yttrium monocarbide [C2/m, No. 12], neutral hydrogen interstitial (Hᵢ), 24 atoms per supercell / vdW-DF3-opt2 / DOS within ~0.4 eV of EF: 0.488 states/eV per atom
Zr2AgS4 [I41/amd], neutral S vacancy, 28-atom cell / r²SCAN / DOS within ~0.4 eV of EF: 0.416 states/eV per atom
KTcCl₆ [R3̄m, No. 166] / SOGGA / DOS within ~0.4 eV of EF: 0.895 states/eV per atom
HfCoAl [P31m], Zn substituting for Co (9-fold site), 1 in 9 / HSE06 / DOS within ~0.4 eV of EF: 0.435 states/eV per atom
ZrS [P4/nmm], W substituting for Zr, 5% W / r²SCAN / DOS within ~0.4 eV of EF: 0.492 states/eV per atom
Y₂C₂Se [P1̄, No. 2], oxygen replacing carbon (O_C) (site 2 of 2), 1 out of 12 / r²SCAN / DOS within ~0.4 eV of EF: 0.265 states/eV per atom
Mg₆CoSn₂ [P6̄2m, No. 189], gold replacing magnesium (Au_Mg) (13-fold site), 1 out of 18 / r²SCAN / DOS within ~0.4 eV of EF: 0.393 states/eV per atom
Zr₅BN₄ [I4/m, No. 87], titanium replacing zirconium (Ti_Zr) (next to 1 B and 5 N), 1 out of 15 / r2SCAN+D3(BJ)-ATM / DOS within ~0.4 eV of EF: 0.278 states/eV per atom
La₂PtAu₃Al₄ [P4̄m2, No. 115] / r2SCAN+SOC / DOS within ~0.4 eV of EF: 0.523 states/eV per atom
HfZrN2 [P-6m2] / HSE06 / DOS within ~0.4 eV of EF: 0.210 states/eV per atom
WTi₂VC₄ [R3̄m, No. 166], neutral antisite vanadium on the tungsten sublattice, 32 atoms per supercell / r²SCAN / DOS within ~0.4 eV of EF: 0.376 states/eV per atom
bcc strontium, neutral lattice vacancy (V_Sr), 32 atoms per supercell / r²SCAN / DOS within ~0.4 eV of EF: 1.457 states/eV per atom